Simulation summary

## tetragonal Sc2CoIr5B2 [P4/mbm, no. 127], nonmagnetic calculation
DFT-r2SCAN results
energy of formation: -0.66 eV per atom

## triclinic Zn4Cr3Mo(P2O7)4 [P1, no. 1]
r²SCAN+U results
energy of formation: -2.27 eV per atom

## cubic NbS (niobium monosulfide) [Fm-3m, no. 225], nonmagnetic calculation
DFT-r2SCAN results
energy of formation: -0.60 eV per atom

## Cd11Zn4HfTe16 [I-42m]
r²SCAN+rVV10 results
energy of formation: -0.46 eV per atom

## rhombohedral Li3V5O8 [R-3m, no. 166]
DFT-r2SCAN results
energy of formation: -2.50 eV per atom

## rhombohedral Li6AuIn [R-3m, no. 166]
r²SCAN+rVV10 results
energy of formation: -0.30 eV per atom

## monoclinic Ti2V2C3 [C2/m, no. 12]
r²SCAN+rVV10 results
energy of formation: -0.84 eV per atom

## triclinic Y11FeF36 [P1, no. 1]
DFT-r2SCAN results
energy of formation: -4.28 eV per atom

## Ba4GaSbO8 [Cmmm]
DFT-r2SCAN results
energy of formation: -2.59 eV per atom

## tetragonal LaCuOTe (lanthanum copper oxytelluride) [P4/nmm, no. 129]
r²SCAN+rVV10 results
energy of formation: -2.11 eV per atom

## SrCu9Zn2 [I41/amd]
DFT-r2SCAN results
energy of formation: -0.06 eV per atom

## baddeleyite-type tantalum oxynitride
DFT-r2SCAN results
energy of formation: -2.18 eV per atom

## triclinic Zn16SnGe8Si7N32 [P1, no. 1]
r²SCANh results
energy of formation: -0.60 eV per atom

## rhombohedral Ru2Ir5 [R-3m, no. 166]
DFT-r2SCAN results
energy of formation: 0.03 eV per atom

## CaAg6Si2 [P4/mmm]
DFT-r2SCAN results
energy of formation: -0.15 eV per atom

## hexagonal Mg4Pt2AlSi [P-6m2, no. 187]
r²SCAN+rVV10 results
energy of formation: -0.70 eV per atom